initially bare Mo(110), then modified (added F: 3.6 per nm²), recoil ejection of MoF from the surface, kick along the outward normal to the group MoF as a whole with ligands that it shared with its neighbours, which has 10 Mo-Mo and 2 F-Mo bonds to the surface and whose Mo lies 1.43 Å below the highest atom, 0.84 nm² cell at 0 K by r²SCAN molecular dynamics (remark: not checked against measurements) -> estimated asymptotic outward kinetic energy of MoF for an initial recoil energy of 9.093 eV 0.08 eV, estimated asymptotic outward kinetic energy of MoF for an initial recoil energy of 12.73 eV 3.86 eV